Computed values

dehydrated amorphous SiO2 surface exposing strained silicon atoms and bearing 1.4 free OH groups per square nanometer, surface O atom (bonded to Si, and to Hf of the adsorbate; 0.1 Å above the adsorbate-free surface's top heavy atom) beside reacted HfCp2Me2 (split into C11H13Hf (on O) and CH3 (on Si)), 0.69 nm⁻² coverage
functional: r2SCAN+rVV10
remark: one small patch, and a learned potential made the glass; the surface is metastable, as it has a lower form; other products may be lower
d(O–Si): 1.59 Å
oxygen–hafnium bond distance to the adsorbate: 1.96 Å